Simulation summary

Formula & Space group & Case & Functional & Lowest direct HSE06+G0W0 bandgap with SOC [eV] & Minimum direct gap minus fundamental gap (G0W0 on HSE06, with spin-orbit coupling) [eV] \\
\hline
WO₃ & R-3c & start: HSE06 & G₀W₀@HSE06 (with r²SCAN's spin-orbit coupling added) & 2.11 & 0.03 \\